Simulation summary

| Compound | Space group | System | Method | Remark | Result |
|---|---|---|---|---|---|
| orthorhombic RbTbZnTe<sub>3</sub> | Cmcm | - | r2SCAN+rVV10 | - | heat of formation -1.28 eV per atom |
| orthorhombic ErNiAl<sub>4</sub> | Cmcm | - | r2SCAN meta-GGA | - | unscreened plasma frequency 4.5 eV; RMS Fermi speed 0.60 ×10⁶ m/s; Fermi-level density of states g(E<sub>F</sub>) summed over spin 0.36 per eV per atom; electron–phonon coupling constant λ 0.34; electron-phonon coupling parameter for transport 0.35; phonon energy at which the cumulative transport electron-phonon coupling reaches half its total 22 meV |
| scheelite-type samarium orthoarsenate | - | electrons | r2SCAN + SOC | - | maximum power factor per unit relaxation time (PF/τ) at 300 K 22 ×10¹⁰ W/(m K² s); maximum power factor per unit relaxation time (PF/τ) at 600 K 53 ×10¹⁰ W/(m K² s); maximum power factor per unit relaxation time (PF/τ) at 900 K 74 ×10¹⁰ W/(m K² s) |
| D019 Fe<sub>3</sub>Ga | P6<sub>3</sub>/mmc | - | r2SCAN meta-GGA | In frozen waves, with the same functional and other k-points, the mode nearest to the one at 93 cm⁻¹ lies at 79, so that frequency is doubtful | % change in a per 1% change in cell volume 0.35; axial strain ε<sub>c</sub> (%) at a volume strain of 1% 0.30 |